First-principles data

| Formula | Symmetry | Case | Theory | V/N [Å³/atom] |
|---|---|---|---|---|
| PbCd3S4 | Cm | +2% biaxial strain in the (100) plane | r2SCAN | 26.7 |